Computed values

PBEsol gives Cr3Ru3P2 in Pm, #6 a density of states within about 0.2 eV of the Fermi level of 0.842 states/eV per atom. LDA predicts that PdAg7 in Pmm2 has a density of states within about 0.2 eV of the Fermi level of 0.293 states/eV per atom.